Calculated properties

Ga2In2P3As in I-4m2; r2SCAN; ΔE relative to the Cmm2 configuration 13.36 meV atom⁻¹